Simulation summary

1. HfSn2S4Se2 [Cm]: DD-r2SCANH calculated VBM–CBM gap 1.4 eV
2. TaMoN$_2$ [Pmm2]: MACE-MPA-0 (machine-learned potential) shear modulus (VRH average) 157.9 GPa, Young's modulus E in the Hill approximation 420.8 GPa, Poisson's ratio from the Hill-averaged bulk and shear moduli 0.332, longitudinal acoustic velocity (polycrystalline average) 7.214 km/s, isotropic aggregate V$_S$ 3.616 km/s, Θ$_D$ (elastic) 551.8 K
3. Cs$_3$KH$_4$O$_4$ [P1]: DFT (PBEsol) shear modulus (VRH average) 11.10 GPa, Young's modulus E in the Hill approximation 28.81 GPa, highest phonon frequency at q = 0 for the cell used in the calculation 3330 cm^-1, energy relative to the composition-weighted average of CsHO and KHO in their Cmc21 forms 13.78 meV/atom, Poisson's ratio from the Hill-averaged bulk and shear moduli 0.298, longitudinal acoustic velocity (polycrystalline average) 3.034 km/s
4. Hf2SnSiO8 [Cmm2]: BEEF-vdW (remark: without LO-TO splitting) highest-frequency Γ mode without LO–TO splitting 791 cm^-1
5. manganese diphosphide [P6/mmm]: WC (remark: not the ground state) density of electronic states g(E) within roughly 0.4 eV on either side of the Fermi level 0.814 states/eV per atom, highest spin magnetic moment among all atomic sites 3.597 μ_B
6. LiBiH$_6$ [P312]: DFT (LDA) calculated VBM–CBM gap 0.0 eV
7. manganese phosphide [Cmcm]: PBEsol+DMFT maximum dynamically screened moment of a d shell in the paramagnetic state 0.480 μ_B, largest instantaneous d-shell magnetic moment 1.949 μ_B, quasiparticle mass enhancement 1/Z 1.593
8. Ca$_3$Sb$_2$S$_4$Te$_2$ [R$\bar{3}$m]: optB88-vdW E$_f$ -1.4 eV atom⁻¹
9. RhCu$_3$ [P$\bar{6}$m2]: MACE-MPA-0 (machine-learned potential) C44 47.63 GPa, Poisson's ratio from the Hill-averaged bulk and shear moduli 0.333, longitudinal acoustic velocity (polycrystalline average) 4.846 km/s, isotropic aggregate V$_S$ 2.428 km/s, Θ$_D$ (elastic) 346.7 K
10. Ga$_2$PSb [Cm], in the unit cell of Ga$_2$AsSb: DFT (r2SCAN) min. optical phonon freq. at Γ (imag. as negative) 55.78 cm^-1
11. Heusler ZrNi$_2$In [Fm$\bar{3}$m]: DFT (PBEsol) cell volume per atom 15 Å^3/atom
12. YZrCu2In2 [P-6m2]: hybrid DFT (HSE06) calculated VBM–CBM gap 0.0 eV